DFT results

Compound & Space group & Case & Theory & Remark & Highest zone-center phonon [cm-1] \\
\hline
MoTe2 & - & sheet, -1% biaxial strain in its plane & DFT-LDA & without LO-TO splitting & 301 \\
ordered Sb$_{2.5}$PAs$_{2.5}$Al & No. 160 & - & MACE-MPA-0 (machine-learned potential) & without LO-TO splitting & 362 \\
Mg$_5$ZnS$_6$ & No. 12 & - & DFT (PBEsol) & without LO-TO splitting & 380 \\
InGa$_2$P$_3$ & No. 9 & - & GFN1-xTB (tight binding) & without LO-TO splitting & 352 \\
ordered Hf$_{0.25}$Zr$_{0.75}$Se$_2$ & No. 164 & - & PET-OMat-S+D3(BJ) (machine-learned potential) & without LO-TO splitting & 255 \\
CuInF$_4$ & No. 12 & - & DFT (PBEsol) & without LO-TO splitting & 462 \\
WTe$_2$ & - & two-dimensional crystal & PET-OMat-S (machine-learned potential) & without LO-TO splitting & 242 \\
Th$_3$Si$_2$ & No. 127 & +1% biaxial strain in the (100) plane & DFT (PBEsol) & without LO-TO splitting & 339 \\
RbYOTe & No. 25 & -0.75% biaxial strain in the (001) plane & DFT (PBEsol) & without LO-TO splitting & 401 \\
CsMn$_2$P$_2$ & No. 139 & - & DFT-LDA & doubtful: the run may have ended in a false, metastable or unconverged electronic or spin state; without LO-TO splitting & 402 \\
ordered Ta$_{0.8}$Nb$_{0.2}$C & No. 187 & - & r2SCAN meta-GGA & without LO-TO splitting & 661 \\
Ga7P6As & Cm & - & GFN1-xTB (tight binding) & without LO-TO splitting & 336 \\